DFT results

When amorphous N0.53Si0.42O0.05 (mass density 2.909 g cm⁻³) is calculated with r2SCAN+rVV10 (remark: a learned potential made the glass), the electronic dielectric constant is 4.01 and the static dielectric constant is 8.42.

We ran r2SCAN+rVV10 on amorphous hafnium scandium oxynitride (Hf0.65Sc0.35O0.73N0.73) (remark: a learned potential made the glass) and found that its electronic dielectric constant is 5.96 and its static dielectric constant is 26.1.

We ran r2SCAN+rVV10 on amorphous tin indium oxide (In/(Sn+In) = 0.2) (remark: a learned potential made the glass) and found that its electronic dielectric constant is 4.31 and its static dielectric constant is 15.1.

We ran r2SCAN+rVV10 on amorphous Hf67Sr33 oxide (remark: a learned potential made the glass) and found that its electronic dielectric constant is 3.84 and its static dielectric constant is 17.1.

We ran r2SCAN+rVV10 on amorphous Hf44Zr40Y16 oxide (remark: a learned potential made the glass) and found that its electronic dielectric constant is 4.48 and its static dielectric constant is 22.1.

When amorphous hafnium aluminum oxynitride (Hf0.51Al0.49O1.411N0.23) is calculated with r2SCAN+rVV10 (remark: a learned potential made the glass), the electronic dielectric constant is 4.03 and the static dielectric constant is 15.2.

We ran r2SCAN+rVV10 on amorphous Al56P24Si13La7 oxide (remark: a learned potential made the glass) and found that its electronic dielectric constant is 2.63 and its static dielectric constant is 7.21.

We ran r2SCAN+rVV10 on amorphous Sn0.7Si0.3Ox (remark: a learned potential made the glass) and found that its electronic dielectric constant is 3.61 and its static dielectric constant is 12.0.